First-principles data

* Ba2CoAgN (P4/mmm): DFT (r2SCAN) B<sub>0</sub> 55 GPa
* Pr<sub>2</sub>Co<sub>6</sub>Al<sub>19</sub> (#12): DFT (r2SCAN) intensity reflection coefficient at 450 nm 50 %, intensity reflection coefficient at 550 nm 51 %, intensity reflection coefficient at 633 nm 50 %, intensity reflection coefficient at 650 nm 50 %
* LaCuAu<sub>11</sub> (#12): DFT (r2SCAN) ΔH<sub>f</sub> -0.3 eV atom⁻¹
* CoV<sub>3</sub>(PO<sub>4</sub>)<sub>4</sub> (#1): r2SCAN+U effective hole mass 2° away from the [110] direction 3.4 m0, effective hole mass 13° away from the [1−10] direction 11 m0